Simulation summary

We ran r2SCAN+rVV10 on Al2GeSiTe6 (space group P-1) and found that its computed band gap Eg is 1.48 eV.